DFT results

compound & space group & case & method & remark & result \\
\hline
zinc-blende CdTe & F-43m & Ru on Cd's site, with the pure elements as reservoirs & r²SCAN+rVV10 with HSE06 band edges & not checked against measurements & formation energy with Fermi level in mid gap 3.12 eV; most stable charge with Fermi level in mid gap 0.00 e \\
short-circuited IrO$_{2}$(100)/Hf$_{0.5}$Zr$_{0.5}$O$_{2}$(001)/IrO$_{2}$(100) capacitor with a polar Pca2_1 film and O-terminated electrodes & - & 8 cation planes thick, ordered alloy, rutile IrO2 strained to fit the film, abrupt single-domain model, polarization counted from cubic fluorite, with 1/2 O added and 1/2 H added for each outermost cation at its top interface, polarized toward the top interface, at the interface that the polarization points away from & r²SCAN+rVV10 & not checked against measurements; the film reconstructed here & distance from the film's outermost cations to the electrode's first plane 1.79 Å; buckling of the electrode's first plane 0.35 Å; Bader charge of the nearer half of the electrode -0.21 e/nm²; mean Bader charge of the film's outermost O -1.04 e; greatest height of the film's O beyond its outermost cations 1.61 Å \\
vdW bilayer of GaSe with zero twist angle and AbbA BccB stacking & - & under 8 GPa of vertical compressive stress, atomic planes lettered upward, capitals mark anions & LDA & not checked against measurements & interlayer spacing between the facing atomic planes 2.488 Å; electrostatic potential step (vacuum above minus below) -73.2 mV; interlayer shear mode of rigid layers 33.4 cm-1; interlayer breathing mode of rigid layers 58.2 cm-1; mean electrostatic potential at the upper layer's atoms minus the lower's -76.8 mV \\
zinc-blende GaP & F-43m & Hf migration by the vacancy mechanism, path: the lowest for long-range travel, on Ga's site, paired with a vacancy of Ga, charge -2 & PBEsol & not checked against measurements & migration barrier 1.94 eV \\